DFT results

cubic carbon (Fd-3m, #227) / PBEsol / computed smallest direct gap: 5.562 eV; vs measured: smallest direct gap 7.02 eV (diamond, single crystal, 295 K, reflectance)
rutile SnO2 (P42/mnm), +0.8% biaxial strain in the (001) plane / rigid-ion Morse (force field) (remark: without LO-TO splitting) / top optical phonon: 839 cm-1; vs measured: unstrained SnO2 (rutile, P42/mnm): highest zone-centre phonon 777 cm⁻¹ (single crystal, B2g mode)
hexagonal TaAsI (P-6m2, #187), cell parameters taken from TaPI / r2SCAN+D3(BJ) / computed band gap: 0.00 eV
hexagonal Na-Mg-Sn compound Na2MgSn (P63/mmc, #194), +3% (0001) biaxial strain / PBE / computed band gap: 0.00 eV
Bi2Te2Se, sheet, -0.75% biaxial strain in its plane / LDA / computed smallest direct gap: 1.182 eV
orthorhombic Ba2TiSnO6 (barium titanium tin oxide) (Pmm2, #25) / PBE (remark: doubtful) / hole mass (harmonic mean over directions): 1.163 m_e
rhombohedral La2FeAlO6 (lanthanum iron aluminum oxide) (R-3, #148), +1.6% (0001) biaxial strain / PBEsol (remark: doubtful: the run may have ended in a false, metastable or unconverged electronic or spin state) / computed band gap: 0.00 eV
rhombohedral ZnAuAlO4 (zinc gold aluminum oxide) (R3m, #160) / LDA / density of states within about 0.2 eV of the Fermi level: 0.319 states/eV per atom